Crystal & Space group & Case & Functional & Remark & Result \\
\hline
Ti at the Σ3 (111)[1-10] symmetric tilt grain boundary in fcc Ir & - & one solute atom per 0.77 nm² & r²SCAN & this method missed its lab check & segregation energy at the preferred site with respect to the substitutional position in bulk Ir (negative = exothermic) -0.14 eV \\
SiH4 adsorbed on bare monoclinic HfO2(001) & - & coverage 0.95 per nm², intact & r²SCAN+rVV10 & the surface is metastable, as it has a lower form; at best metastable, as a reacted form is lower in r2SCAN+rVV10; a bond of the surface opens & minimum Si-Hf distance between adsorbate Si and surface Hf 2.93 Å; minimum H-Hf distance between adsorbate H and surface Hf 2.05 Å; minimum Si-O distance between adsorbate Si and surface O 1.68 Å; maximum change in Si–H bond length upon adsorption 0.180 Å \\
bare Cu(111) & - & inhibitor layer of ethanol (bound by EtOH → C2H5O* + ½ H2), 1.48 nm² cell, 0.7 molecules per nm² & r²SCAN+rVV10 & - & A$_{vdW}$/A$_{surface}$, with A$_{vdW}$ the area covered by the molecules' van der Waals spheres 0.12; diameter of the largest opening between the molecules 10.1 Å; average adsorbate height above the surface (to the top atom of each molecule) 4.3 Å \\
CH$_{2}$N on the Al-terminated (001) surface of θ-phase CuAl$_{2}$ & - & - & rev-vdW-DF2 & - & nearest surface Al distance from adsorbate C 2.05 Å; nearest surface Al distance from adsorbate N 1.85 Å; d_C–H of the adsorbed species 1.10 Å; d_C–N of the adsorbed species 1.47 Å \\
methylated a-SiO$_{2}$ slab modeling SiOCH, bearing 2.8 Si-CH$_{3}$ groups and 1.4 OH groups per nm² & - & reaction O-H* + RuCpEt(CO)2 → O-RuEt(CO)2* + CpH (RuCpEt(CO)2 = dicarbonyl(cyclopentadienyl)(ethyl)ruthenium) at a full inhibitor layer of bis(dimethylamino)dimethylsilane (bound by SiMe2(NMe2)2 + H* → SiC4H12N* + C2H7N; 0.7 per nm²), 1.45 nm² cell, gas at 10 Pa & transition-state theory on optB88-vdW//r²SCAN+rVV10 & not checked against measurements; one patch of a glass that a learned potential made; the slab may have a lower form; with estimated vibrations & activation energy for reaction out of the adsorbed state from the Arrhenius equation at 250 °C 1.56 eV; log10 of the rate constant from the adsorbed state in s⁻¹ at 250 °C -2.7; common logarithm of the rate coefficient for the reverse process (per second) at 250 °C 10.6; Arrhenius activation energy for product desorption into the gas phase at 250 °C 0.77 eV; log10 of the desorption rate constant of the gaseous product in s⁻¹ at 250 °C 10.1; log10 of the reaction probability per impingement at T = 250 °C -13.8 \\
the asymmetric 22.6° grain boundary (13 -11 3)/(7 13 -9) (Σ13) in L12 Al3Sc & - & - & LAK + Landauer transport & the same calculation in r2SCAN missed its lab check on pure metals' clean boundaries; a form of nearly equal energy has another resistance & areal resistance 1.54 fΩ m²; mean probability of electron backscattering into the (13 $\bar{1}$1 3) grain for incidence from that grain 46.9 %; mean probability of electron backscattering into the (7 13 $\bar{9}$) grain for incidence from that grain 45.8 %; G/A (Landauer) 0.3006 ×10¹⁵ S/m² \\
Al$_{3}$Ir & P6$_{3}$/mmc & carbon displaced off-center from the aluminum lattice site, the 2b Al site & PBEsol + defect scattering theory & not checked against measurements; the lattice has imaginary phonons in one or more functionals; a host atom left its site as it relaxed; may depend on the cell's size & isotropic average of the dilute-limit defect resistivity per at.% 51.4 μΩ cm per at.% \\
phosphosilicate glass with one P to eight Si (modelled as Si32P4O74) & - & one NO molecule, at one cell's lowest site, centred 2.89 Å from the nearest atom of the undisturbed glass, closest contact N to O 2.70 Å, at rest & r²SCAN+rVV10 & the glass is a bond-switching model; the search can miss sites where the gas takes an electron or reacts & atoms-in-molecules (AIM) net molecular charge -0.03 e; proportion of the isolated molecule's spin that remains localised on it 0.97; separation of the bonded atoms in the molecule 1.167 Å; Δr$_{max}$ of the host atoms 0.09 Å; E$_{strain}$ (glass) 0.02 eV \\
a shorted capacitor of wurtzite GaN (0001) between O-ended RuO2(101) electrodes & - & 8 cation planes thick, rutile RuO2 strained to fit the film, single domain, at the interface that the polarization points away from & r²SCAN+rVV10 & not checked against measurements; the electrode is strained by up to 5.2%; an electrode reconstructed; an interface reacted & Ga(film)–Ru(electrode) contacts per unit interface area 7.1 per nm²; d$_{min}$(Ga_film–Ru_electrode) 2.95 Å; average contact length d$_{avg}$ from gallium in the film to ruthenium in the electrode 3.08 Å \\
gaseous 2-C4F6 & - & name: hexafluoro-2-butyne & ωB97X-D3(BJ) & - & ZPE correction 1.081 eV \\
gas-phase dissociation GeMe3F⁺ → GeMe3⁺ + F & - & - & ωB97M-V//ωB97X-D3(BJ) & not checked against measurements & dissociation energy at 0 K 2.38 eV \\
TiSi2 & Cmcm & randomly placed Ti atoms on Si sites, 6.1 per 100 lattice sites, or 9% of the Si sites & r²SCAN on PBEsol geometries & - & density of states at the Fermi level 0.36 states/(eV atom) \\